| formula | symmetry | system | expt. | functional | remark | result |
|---|---|---|---|---|---|---|
| Mg2Si | Fm-3m | - | smallest direct gap = 2.17 eV, density = 1.94 g/cm³ (cubic, 298 K) | HSE06 | - | theoretical least direct gap 2.54 eV; density 2.00 g/cm³; energy above competing phases -68 meV/atom |
| CrO$_5$P | P4/n | - | - | Boltzmann equation in r2SCAN+U+rVV10 | without scattering by spins | lattice thermal conductivity in its worst direction at 300 K by the Boltzmann equation in r2SCAN+U 3.87 W/(m K); ratio of the lattice thermal conductivity in r2SCAN+U with dispersion forces at 300 K in the best direction to that in the worst 4.2; mean lattice thermal conductivity at 300 K by the Boltzmann equation in r2SCAN+U 12.10 W/(m K) |
| LuPtSi | Pnma | - | - | r²SCAN | - | energy of formation -1.3 eV/atom |
| AgPd$_2$Se$_3$ | P$\bar{3}$m1 | - | - | r²SCAN | - | shear modulus 19 GPa; Young's modulus 52 GPa |
| CsCl-type CaPd | Pm-3m | (211) surface | - | r²SCAN | - | surface energy 0.8 J/m2 |
| C$_2$GaZr$_3$(0001) | P6$_3$/mmc | - | - | r²SCAN | - | surface energy 1.9 J/m2 |
| Ca3AlN3 | P21/c | (100) surface | - | r²SCAN | - | ionization energy 2.2 eV |
| Mn$_3$Ni$_{12}$Ta | Im$\bar{3}$m | - | - | r²SCAN | - | volume 11 Å³/atom |
| Rb3BS3 | P21/c | - | - | r²SCAN | - | net moment 0.0 μB/atom |
| Cu$_3$Li$_2$ | I4/mmm | - | - | r2SCAN+rVV10 | - | density 5.59 g/cm³; energy above competing phases 62 meV/atom; cohesive energy 3.07 eV/atom; states at Fermi level 0.29 per eV per atom |
| InMg$_2$Pd | F$\bar{4}$3m | - | - | r²SCAN | - | bulk modulus 80 GPa |
| MgSnAsP | Cc | - | - | r2SCAN+rVV10 | - | volume 26 Å³/atom |
| Ca4YTe5 | I4/mmm | - | - | r2SCAN+rVV10 | - | shear modulus 29 GPa; Young's modulus 73 GPa |
| CoPd$_2$ | Immm | - | - | r²SCAN | - | density 10.85 g/cm³; energy above competing phases 32 meV/atom; cohesive energy 4.30 eV/atom; states at Fermi level 0.61 per eV per atom |
| Ag$_2$Ga$_2$STe$_3$ | C2 | - | - | r2SCAN+rVV10 | - | bulk modulus 49 GPa |
| Ba$_3$O$_9$Sc$_4$ | R$\bar{3}$ | - | - | G0W0 from r2SCAN (with r2SCAN's spin-orbit coupling added) | - | theoretical least direct gap by G0W0 with spin-orbit coupling 5.98 eV; theoretical excess of the least direct gap over the band gap by G0W0 with spin-orbit coupling 0.23 eV |